Crystal & Space group & Theory & Remark & Mixing enthalpy with respect to I4mm EuNiZnAl$_2$ and I4mm EuPdZnAl$_2$ [meV/atom] \\
\hline
Eu2NiPdZn2Al4 & Amm2 & PBEsol+U & doubtful: it includes the strain energy of another functional's geometry & -0.003 \\